| crystal | symmetry | case | theory | remark | result |
|---|---|---|---|---|---|
| TiMoCo | Ima2, #46 | - | DFT-r2SCAN | - | near-Fermi-level density of states (DOS, window half-width ≈ 0.2 eV) 0.991 states/eV per atom |
| Ni2GeSi | P21 | - | r²SCAN+rVV10 | - | near-Fermi-level density of states (DOS, window half-width ≈ 0.2 eV) 0.333 states/eV per atom |
| NiFe (112̄0) surface | P6̄m2, #187 | 6.2 Å thick film | DFT-PBEsol | - | near-Fermi-level density of states (DOS, window half-width ≈ 0.2 eV) 1.057 states/eV per atom; maximum site-projected spin moment 2.949 μB |
| Heusler Ru₂FeSi (110) surface | - | 6.3 Å thick film | DFT-r2SCAN | - | near-Fermi-level density of states (DOS, window half-width ≈ 0.2 eV) 0.706 states/eV per atom; degree of spin polarisation around EF 6.13 %; maximum site-projected spin moment 3.274 μB |
| PtCuSn₂ (101̄0) surface | P3̄m1, #164 | 7.0 Å thick film | DFT (LDA) | doubtful: the k-mesh, or the interpolation on it, may be too coarse | near-Fermi-level density of states (DOS, window half-width ≈ 0.2 eV) 0.453 states/eV per atom |
| PdNiGeSi | - | (100)-oriented film, thickness t ≈ 8 Å (ordered-cell indices) | optB88-vdW | - | near-Fermi-level density of states (DOS, window half-width ≈ 0.2 eV) 0.440 states/eV per atom |
| Pd₄Se (001) surface | P4̄2₁c, #114 | 11.3 Å thick film | DFT (LDA) | - | near-Fermi-level density of states (DOS, window half-width ≈ 0.2 eV) 0.663 states/eV per atom |
| TaSnS₃Se | Pm, #6 | free-standing 2D crystal, thickness 1 layer | optB88-vdW | - | near-Fermi-level density of states (DOS, window half-width ≈ 0.2 eV) 0.350 states/eV per atom |
| ZrN | - | (101̄0)-oriented film, thickness ~8 Å, As replacing the outermost N atoms | DFT-PBEsol | - | near-Fermi-level density of states (DOS, window half-width ≈ 0.2 eV) 0.490 states/eV per atom |
| Mg₃Cu₅ | Amm2, #38 | - | DFT (LDA) | doubtful: the k-mesh, or the interpolation on it, may be too coarse | near-Fermi-level density of states (DOS, window half-width ≈ 0.2 eV) 0.295 states/eV per atom |
| InSb₃Te₆ | Cm, #8 | - | DFT-PBE | doubtful | near-Fermi-level density of states (DOS, window half-width ≈ 0.2 eV) 0.086 states/eV per atom |
| WCrSi₄ (100) surface | C2/m, #12 | 15.3 Å thick film | DFT-PBEsol | doubtful | near-Fermi-level density of states (DOS, window half-width ≈ 0.2 eV) 0.430 states/eV per atom |